Calculated properties

formula & symmetry & theory & ordinary refractive index at 589 nm & refractive index along the c axis at 589 nm \\
\hline
F6 Ga1 Na1 Ni1 & P42nm & r2SCAN+U shifted to the HSE06 gap & 1.46 & 1.48 \\